{"compound": "LaGa2", "space_group": "P6/mmm", "method": "DFT-HSE06", "computed band gap [eV]": 0.0, "measured": "band gap = 0 eV (a metal, no gap)"}
{"compound": "Ag4Pd2Ba", "space_group": "I4/mmm", "system": "neutral barium monovacancy (VBa), periodic cell with 28 atoms", "method": "DFT-r2SCAN", "density of states within about 0.4 eV of the Fermi level [states/eV per atom]": 0.348}
{"compound": "SnAl3PdMg3Ge", "space_group": "P-6", "method": "TPSS", "density of states within about 0.4 eV of the Fermi level [states/eV per atom]": 0.253}
{"compound": "TlRuOCl4", "system": "neutral thallium monovacancy (VTl) in a sheet, vs. pure elements, 28 atoms/cell", "method": "DFT-PBEsol", "defect formation energy [eV]": 2.1}
{"compound": "zirconium diselenide", "space_group": "Pca21", "system": "(100)-oriented surface, d_slab = 13.3 Å", "method": "DFT-PBEsol", "surface energy [J/m²]": 0.8}
{"compound": "GaInPSb", "space_group": "Pmm2", "system": "(100)-oriented surface, d_slab = 10.5 Å", "method": "r2SCAN+rVV10", "ionization potential [eV]": 4.6}
{"compound": "W2Ta3TiN6", "space_group": "P3m1", "method": "HSE12", "largest spin moment on one atom [μB]": 0.299}
{"compound": "Hf4SnC2As", "space_group": "P-6m2", "system": "neutral Hf vacancy (site 1 of 2), 32-atom cell, from the pure elements", "method": "DFT-PBEsol", "defect formation energy [eV]": 5.4}
{"compound": "Pt3ZrMg2", "space_group": "P-3m1", "system": "neutral zirconium antisite on the platinum site (ZrPt) (next to 4 Mg and 4 Zr), periodic cell with 36 atoms", "method": "DFT-r2SCAN", "mean outward shift of the defect site's first shell of neighbours [Å]": 0.124, "largest shift of a host atom [Å]": 0.138}
{"compound": "InZnMg3", "space_group": "C2/m", "system": "neutral magnesium monovacancy (VMg) (next to 1 In, 7 Mg and 5 Zn), periodic cell with 30 atoms", "method": "DFT-PBEsol", "density of states within about 0.4 eV of the Fermi level [states/eV per atom]": 0.377}
{"compound": "CoCaSi", "space_group": "P4/nmm", "system": "rhodium atom occupying a cobalt lattice site (RhCo), site fraction 1/8", "method": "r2SCAN+rVV10", "density of states within about 0.4 eV of the Fermi level [states/eV per atom]": 0.546}
{"compound": "Y8CTe3S3", "space_group": "R-3m", "system": "neutral yttrium monovacancy (VY) (5-fold site), vs. pure elements, 30 atoms/cell", "method": "DFT-HSE06", "remark": "doubtful: it includes the strain energy of another functional's geometry", "defect formation energy [eV]": 2.0}